{"formula": "Sc2HfNi4Ge4", "sg": "Immm", "xc": "r2SCAN", "elastic constant (C44) [GPa]": 82.1, "elastic constant (C55) [GPa]": 78.5, "elastic constant (C66) [GPa]": 97.6}
{"formula": "TbTiGe", "sg": "I4/mmm", "xc": "r2SCAN", "elastic constant (C11) [GPa]": 141, "elastic constant (C12) [GPa]": 67.5, "elastic constant (C13) [GPa]": 57.6, "elastic constant (C33) [GPa]": 170, "elastic constant (C44) [GPa]": 60.6, "elastic constant (C66) [GPa]": 96.7}
{"formula": "CsCd(SCN)3", "sg": "P2_1/c, monoclinic", "xc": "r2SCAN", "elastic constant (C44) [GPa]": 6.2, "elastic constant (C55) [GPa]": 5.2, "elastic constant (C66) [GPa]": 9.0, "elastic constant (C15) [GPa]": 4.5, "elastic constant (C25) [GPa]": -1.8, "elastic constant (C35) [GPa]": 0.3}
{"formula": "SrGaAlS4", "sg": "P4/nbm, tetragonal", "xc": "r2SCAN", "elastic constant (C11) [GPa]": 62.1, "elastic constant (C12) [GPa]": 21.8, "elastic constant (C13) [GPa]": 18.2, "elastic constant (C33) [GPa]": 120, "elastic constant (C44) [GPa]": 22.7, "elastic constant (C66) [GPa]": 20.1}
{"formula": "K3Sm(PO4)2", "sg": "P2_1/m, monoclinic", "xc": "r2SCAN", "elastic constant (C11) [GPa]": 93.1, "elastic constant (C12) [GPa]": 26.4, "elastic constant (C13) [GPa]": 33.9, "elastic constant (C22) [GPa]": 111, "elastic constant (C23) [GPa]": 38.3, "elastic constant (C33) [GPa]": 147}
{"formula": "MnPd3Au2", "sg": "Cmmm, orthorhombic", "xc": "r2SCAN", "elastic constant (C44) [GPa]": 76.5, "elastic constant (C55) [GPa]": 81.7, "elastic constant (C66) [GPa]": 49.2}
{"formula": "CrCoRu", "sg": "P2_1/m, monoclinic", "xc": "r2SCAN", "elastic constant (C44) [GPa]": 99.6, "elastic constant (C55) [GPa]": 103, "elastic constant (C66) [GPa]": 90.0, "elastic constant (C15) [GPa]": -20.7, "elastic constant (C25) [GPa]": 6.3, "elastic constant (C35) [GPa]": -2.9}
{"formula": "C2H2N10Rb2", "sg": "P2_1/c, monoclinic", "xc": "r2SCAN+rVV10", "elastic constant (C11) [GPa]": 34.5, "elastic constant (C12) [GPa]": 25.6, "elastic constant (C13) [GPa]": 13.1, "elastic constant (C22) [GPa]": 49.2, "elastic constant (C23) [GPa]": 18.2, "elastic constant (C33) [GPa]": 32.8}
{"formula": "BaHfSi3O9", "sg": "P-6c2, hexagonal", "xc": "r2SCAN", "elastic constant (C11) [GPa]": 177, "elastic constant (C12) [GPa]": 68.4, "elastic constant (C13) [GPa]": 81.0, "elastic constant (C33) [GPa]": 196, "elastic constant (C44) [GPa]": 54.4}
{"formula": "Ca4Bi2O", "sg": "I4/mmm", "xc": "r2SCAN+rVV10", "elastic constant (C11) [GPa]": 106, "elastic constant (C12) [GPa]": 25.7, "elastic constant (C13) [GPa]": 26.9, "elastic constant (C33) [GPa]": 91.1, "elastic constant (C44) [GPa]": 28.4, "elastic constant (C66) [GPa]": 45.7}
{"formula": "TiSnAs", "sg": "P4/nmm, tetragonal", "xc": "r2SCAN", "elastic constant (C11) [GPa]": 124, "elastic constant (C12) [GPa]": 75.4, "elastic constant (C13) [GPa]": 21.3, "elastic constant (C33) [GPa]": 102, "elastic constant (C44) [GPa]": 35.2, "elastic constant (C66) [GPa]": 56.3}
{"formula": "V6Mo", "sg": "R-3, rhombohedral", "xc": "r2SCAN", "elastic constant (C11) [GPa]": 262, "elastic constant (C12) [GPa]": 170, "elastic constant (C13) [GPa]": 181, "elastic constant (C33) [GPa]": 256, "elastic constant (C44) [GPa]": 63.1, "elastic constant (C14) [GPa]": -12.9}
{"formula": "NiSiF6", "sg": "R-3", "xc": "r2SCAN+U", "elastic constant (C11) [GPa]": 91.9, "elastic constant (C12) [GPa]": -12.8, "elastic constant (C13) [GPa]": 37.7, "elastic constant (C33) [GPa]": 134, "elastic constant (C44) [GPa]": 69.4, "elastic constant (C14) [GPa]": -29.5}
{"formula": "Sr3In5", "sg": "Cmcm, orthorhombic", "xc": "r2SCAN", "elastic constant (C44) [GPa]": 25.3, "elastic constant (C55) [GPa]": 31.5, "elastic constant (C66) [GPa]": 24.7}
{"formula": "FeRu5Al6", "sg": "Immm, orthorhombic", "xc": "r2SCAN", "elastic constant (C11) [GPa]": 375, "elastic constant (C12) [GPa]": 120, "elastic constant (C13) [GPa]": 109, "elastic constant (C22) [GPa]": 318, "elastic constant (C23) [GPa]": 147, "elastic constant (C33) [GPa]": 367}
{"formula": "Zr5Ru6Zn", "sg": "Immm, orthorhombic", "xc": "r2SCAN", "elastic constant (C44) [GPa]": 74.8, "elastic constant (C55) [GPa]": 106, "elastic constant (C66) [GPa]": 76.9}